Calculated properties

orthorhombic Zr2PdGa (space group Amm2) / r²SCAN / resistivity times mean free path along worst axis 20.4 ×10⁻¹⁶ Ω m² / spin polarisation of current 11 %
orthorhombic TiFeAl (space group Cmcm) / r²SCAN / states at the Fermi level per eV per atom of its element (Ti 3d) 0.72 / states at the Fermi level per eV per atom of its element (Fe 3d) 0.71 / states at the Fermi level per eV per atom of its element (Al 3p) 0.25
rhombohedral CaZrAs2 (space group R3m) / r²SCAN / reflectance (450 nm) 31 % / reflectance (550 nm) 28 % / reflectance (633 nm) 40 % / reflectance (650 nm) 44 %
cubic BaAg5 (space group F-43m) / r²SCAN / nearest neighbours (Ag–Ag) 2.83 Å / nearest neighbours (Ba–Ag) 3.35 Å